Simulation summary

V_O in a-In-Si-O (In:Si = 14:1), site-averaged (3 sites), O site coordinated by 2 In + 1 Si / DFT-HSE06 (remark: a learned potential made the glass; probably too shallow; leaves out levels buried in the valence band; some of its traps are shallow in r2SCAN, and may ionise in a larger cell) / E$_{KS}$ − E$_{CBM}$ for the filled defect level, q = 0 -1.15 eV